Formula	Space group	Functional	Volume [Å³/atom]
Ti4SiC5	I4/m	PBE	9.9